Task: estimate the DFT-r2SCAN result for Cu8Au4In in Pmm2, No. 25.
Answer: optical absorption per unit volume of a small spherical particle in water between 400 and 700 nm 23 μm²/μm³ and optical absorption per unit volume of a small spherical particle in water between 700 and 1350 nm 3.4 μm²/μm³